Computed values

| Compound | System | Theory | Remark | Result |
|---|---|---|---|---|
| amorphous mixed oxide of indium, gallium and zinc in the atomic proportions 2:1:3 | O atom (bonded to 1 In, 1 Ga and 2 Zn at 1.90 to 2.19 Å), defect-free, quenched sample 1 | r2SCAN | such values missed their lab check; a learned potential made the glass | ¹⁷O quadrupolar coupling constant C_Q -1.37 MHz; EFG asymmetry parameter η 0.20 |
| amorphous In-Zn-O with In:Zn = 1:2 | O atom (bonded to 3 In and 1 Zn; 2.68 Å from the defect) at an O vacancy (charge +2; the missing O was bonded to 4 In; nearest metals In at 2.1 Å, In at 2.2 Å, In at 2.4 Å, In at 2.8 Å and Zn at 3.0 Å) | LAK on r²SCAN geometries | such values missed their lab check; a learned potential made the glass; includes a lasting rearrangement of the glass; the sign means little, as η is near 1 | ¹⁷O quadrupolar coupling constant C_Q 2.93 MHz |
| amorphous mixed oxide of indium, gallium and zinc in the atomic proportions 1:1:4 | O atom (bonded to 1 In and 2 Ga; 2.81 Å from the defect) at interstitial H (charge -1; as H on metal; nearest metals Zn at 1.6 Å, Zn at 1.7 Å, Zn at 2.9 Å, Ga at 3.2 Å and In at 3.5 Å) | HSE06 on r²SCAN geometries | such values missed their lab check; a learned potential made the glass; usually not the lowest form at this charge; includes a lasting rearrangement of the glass | ¹⁷O quadrupolar coupling constant C_Q 5.00 MHz |
| amorphous In-Ga-Zn oxide (In:Ga:Zn = 1:3:2) | O atom (bonded to 3 Ga; 2.40 Å from the defect) at an O vacancy holding one H (charge +1; as H on metal; the missing O was bonded to 2 In and 1 Ga; nearest metals Ga at 1.8 Å, In at 2.1 Å, In at 2.2 Å, Ga at 3.1 Å and Ga at 3.2 Å) | r2SCAN | such values missed their lab check; a learned potential made the glass | ¹⁷O quadrupolar coupling constant C_Q 4.16 MHz; EFG asymmetry parameter η 0.32 |
| a-InGaZnO₄ | O atom (bonded to 1 In and 2 Ga at 1.85 to 2.16 Å), defect-free, quenched sample 1 | HSE06 on r²SCAN geometries | such values missed their lab check; a learned potential made the glass | ¹⁷O quadrupolar coupling constant C_Q 5.35 MHz |
| a-Ga₂O₃ | O atom (bonded to 4 Ga at 1.91 to 2.23 Å), defect-free, quenched sample 2 | LAK on r²SCAN geometries | such values missed their lab check; a learned potential made the glass | ¹⁷O quadrupolar coupling constant C_Q -2.03 MHz |
| amorphous In-Ga-O with In:Ga = 3:1 | O atom (bonded to 3 In; 3.35 Å from the defect) at an O vacancy holding two H (charge +2; as one H on metal and a hydroxyl; the missing O was bonded to 2 In and 2 Ga; nearest metals Ga at 2.0 Å, In at 2.2 Å, Ga at 2.2 Å, In at 2.7 Å and Ga at 3.4 Å) | LAK on r²SCAN geometries | such values missed their lab check; a learned potential made the glass | ¹⁷O quadrupolar coupling constant C_Q 2.97 MHz |
| amorphous In-Ga-O with In:Ga = 1:1 | O atom (bonded to 4 In; to 3 In without the defect; 3.02 Å from the defect) at an O vacancy holding one H (charge -1; as H on metal; the missing O was bonded to 3 In and 1 Ga; nearest metals Ga at 1.7 Å, In at 1.8 Å, In at 2.5 Å, Ga at 3.6 Å and Ga at 3.7 Å) | LAK on r²SCAN geometries | such values missed their lab check; a learned potential made the glass; metals trap two of the electrons, and in HSE06 such forms are almost never as stable as charge +1 | ¹⁷O quadrupolar coupling constant C_Q -3.14 MHz |
| amorphous In-Zn oxide (In:Zn = 1:3) | O atom (bonded to 2 In and 2 Zn at 1.99 to 2.46 Å), defect-free, quenched sample 2 | r2SCAN | such values missed their lab check; a learned potential made the glass | ¹⁷O quadrupolar coupling constant C_Q 1.64 MHz; EFG asymmetry parameter η 0.78 |
| amorphous Ga-Zn oxide (Ga:Zn = 5:1) | O atom (bonded to 3 Ga; 3.75 Å from the defect) at an O vacancy holding one H (charge +1; as H on metal; the missing O was bonded to 2 Ga and 1 Zn; nearest metals Ga at 1.9 Å, Ga at 2.0 Å, Ga at 3.2 Å, Ga at 3.3 Å and Zn at 3.5 Å) | HSE06 on r²SCAN geometries | such values missed their lab check; a learned potential made the glass | ¹⁷O quadrupolar coupling constant C_Q 6.89 MHz |
| amorphous mixed oxide of indium, gallium and zinc in the atomic proportions 3:1:2 | O atom (bonded to 3 In and 1 Ga; 3.83 Å from the defect) at interstitial H (charge +1; as a hydroxyl; nearest metals Zn at 2.3 Å, Ga at 2.4 Å, Zn at 2.7 Å, In at 2.8 Å and Ga at 2.9 Å) | LAK on r²SCAN geometries | such values missed their lab check; a learned potential made the glass; the sign means little, as η is near 1 | ¹⁷O quadrupolar coupling constant C_Q -3.28 MHz |
| amorphous In-Ga-O with In:Ga = 1:2 | O atom (bonded to 3 Ga at 1.85 to 1.92 Å), defect-free, quenched sample 2 | HSE06 on r²SCAN geometries | such values missed their lab check; a learned potential made the glass | ¹⁷O quadrupolar coupling constant C_Q 5.89 MHz |
| amorphous In-Ga-Zn oxide (In:Ga:Zn = 3:1:1) | O atom (bonded to 3 In and 1 Zn at 1.98 to 2.44 Å), defect-free, quenched sample 3 | r²SCAN with semicore states | such values missed their lab check; a learned potential made the glass | ¹⁷O quadrupolar coupling constant C_Q 1.74 MHz |
| amorphous mixed oxide of indium, gallium and zinc in the atomic proportions 5:1:3 | O atom (bonded to 2 In and 1 Ga; 3.85 Å from the defect) at interstitial H (charge -1; as H on metal; nearest metals In at 1.8 Å, Ga at 2.0 Å, Ga at 2.6 Å, Zn at 2.8 Å and In at 3.4 Å) | r2SCAN | such values missed their lab check; a learned potential made the glass; usually not the lowest form at this charge | ¹⁷O quadrupolar coupling constant C_Q 5.41 MHz; EFG asymmetry parameter η 0.33 |
| amorphous mixed oxide of indium, gallium and zinc in the atomic proportions 3:2:1 | O atom (bonded to 2 In, 1 Ga and 1 Zn; 3.33 Å from the defect) at an O vacancy (charge 0; the missing O was bonded to 3 In and 1 Ga; nearest metals In at 1.4 Å, Ga at 2.1 Å, In at 2.3 Å, In at 2.6 Å and Zn at 3.3 Å) | LAK on r²SCAN geometries | such values missed their lab check; a learned potential made the glass; it may ionize in a larger cell | ¹⁷O quadrupolar coupling constant C_Q -2.67 MHz |
| amorphous In-Zn-O with In:Zn = 2:1 | O atom (bonded to 4 In; 3.67 Å from the defect) at an O vacancy holding one H (charge +1; as H on metal; the missing O was bonded to 3 In and 1 Zn; nearest metals Zn at 2.2 Å, In at 2.2 Å, In at 2.3 Å, In at 2.3 Å and Zn at 3.4 Å) | LAK on r²SCAN geometries | such values missed their lab check; a learned potential made the glass | ¹⁷O quadrupolar coupling constant C_Q 3.51 MHz |